{"compound": "bare CoSi2(111), ending in a Si-Co-Si trilayer", "system": "W atom (bonded to 6 C, and to Si of the surface) of intact adsorbed W(CO)6, coverage 0.91 per nm²", "method": "RPBE ΔSCF on r2SCAN+rVV10 geometries", "remark": "its lab check passed, but had no case like this; partly dissociated, with a bond stretched by over 18%; its calibration, in a metal, may not carry over; at best metastable, as a reacted form is lower; less sure for a transition metal in a compound", "W 4f7/2 core-level binding energy relative to EF (calibrated against one experimental peak) [eV]": 31.42}